Computed values

NbSbO₅ (C2/c, No. 15); r²SCAN; ΔHf: -2.16 eV/atom
Zn₂FeAlTi₂P₆O₂₄ (R3, No. 146); r2SCAN+U (remark: the magnetic order is undecided); total magnetic moment per atom: 0.14 Bohr magnetons per atom